Computed values

compound & space group & case & theory & remark & result \\
\hline
Mn-Fe-Co compound Mn$_2$FeCo & I-4m2, no. 119 & (100)-oriented surface, 6.9-Å-thick slab & r2SCAN & - & magnetization M 2.65 μB/atom \\
Au3CuIn & P21/c & - & r2SCAN & - & DOS within ~0.4 eV of E$_F$ 0.263 states/eV per atom \\
Mg-Y-Sc-Zn compound MgYSc$_2$Zn$_4$ & R-3m, no. 166 & (10-10)-oriented surface, 4.1-Å-thick slab & r2SCAN & - & nearest-neighbor distance averaged over all atoms 2.758 Å; slab thickness between the outermost nuclei 3.322 Å; shortest interatomic contact 2.632 Å \\
ordered GaP$_{0.5}$Sb$_{0.5}$ & I-42d, no. 122 & (110)-oriented surface, 12.3-Å-thick slab & PET-OMat-S (machine-learned potential) & - & E$_{surf}$ 0.54 J m-2 \\
ordered Sr$_{0.8}$Ca$_{0.2}$S & I4/mmm, no. 139 & - & optPBE-vdW & - & theoretical largest eigenvalue gap in the neighborhood of the Fermi level 2.513 eV; theoretical HOMO-LUMO gap 2.513 eV \\
Co-Pd-Ni compound CoPdNi$_4$ & P3m1, no. 156 & - & SevenNet-0 (machine-learned potential) & - & polycrystalline shear modulus in the Voigt-Reuss-Hill approximation 54.92 GPa; Young's modulus (Voigt–Reuss–Hill average) 151.1 GPa; single-crystal elastic constant C11 315.9 GPa; single-crystal elastic constant C12 175.3 GPa; single-crystal elastic constant C13 123.5 GPa; single-crystal elastic constant C33 343.4 GPa \\
LaBiTe (lanthanum bismuth telluride) & Pnma, no. 62 & (100)-oriented surface, 8.0-Å-thick slab & PBEsol & - & work function Φ 4.36 eV \\
ordered InP$_{0.5}$Sb$_{0.5}$ & Pm, no. 6 & Cd-for-In substitution (site 4 of 6), substitution level 1/12 & HSE06 & doubtful & substitutional energy 0.71 eV \\
Fr2NaInF6 & Fm-3m & (110) surface, 12.7 Å film & r2SCAN & - & E$_{surf}$ 0.38 J m-2 \\
Ga$_4$GeSb$_2$Te & I-42m, no. 121 & Bi-for-Sb substitution, substitution level 1/10 & r2SCANh & - & theoretical largest eigenvalue gap in the neighborhood of the Fermi level 0.938 eV; theoretical HOMO-LUMO gap 0.938 eV \\
Ge$_2$Si & P-3m1, no. 164 & (10-10)-oriented surface, d$_{slab}$ = 6.8 Å, hydrogen termination & HSE06 & - & theoretical minimum direct band gap 2.137 eV \\
ordered Mg$_{0.5}$Cd$_{0.5}$Se & Cm, no. 8 & (010)-oriented surface, 10.6-Å-thick slab & HISS+SOC & - & theoretical band gap 3.14 eV \\
rock-salt PbTe & Fm-3m, no. 225 & Mo-for-Pb substitution, substitution level 1/16 & HSE06 & doubtful: the k-mesh, or the interpolation on it, may be too coarse & total magnetization of the cell 4 μ_B; maximum local spin moment 2.761 μ_B \\
ordered In$_{0.4}$Ga$_{0.6}$Sb & I-4m2, no. 119 & - & r2SCAN & - & ΔE$_f$ -0.22 eV atom⁻¹ \\
Au-Cu-Ga compound Au$_4$CuGa$_2$ & Pbam, no. 55 & neutral Ga antisite on the Cu site, 28 atoms per supercell, pure elements as reference & r2SCAN & - & defect formation energy -0.12 eV \\
In$_2$MnZnF$_6$ (indium manganese zinc fluoride) & Fm-3m, no. 225 & Al-for-Zn substitution, substitution level 1/4 & PBEsol+DMFT & - & largest long-lived d-shell local moment in the paramagnetic state 4.914 μ_B; largest equal-time local magnetic moment of any d shell 4.923 μ_B \\